Crystal  System  Theory  Remark  Eb = [n E_adatom/slab − E_cluster/slab − (n − 1) E_slab]/n [eV]  Energy cost of splitting off one atom as an isolated adatom [eV]  Energy per atom relative to the bulk metal [eV]  per-atom atomization energy of the supported cluster, to free atoms and the bare surface [eV]  Energy cost of dividing into two surface-bound clusters with 2 and 2 atoms [eV]
4-atom Pt cluster on the Cu(100) surface  best structure from the search, no reaction with the substrate  RPBE  the same calculation in r2SCAN+rVV10 missed its lab check; a larger cell may hold a lower, longer shape  0.18  0.05  0.26  4.57  0.48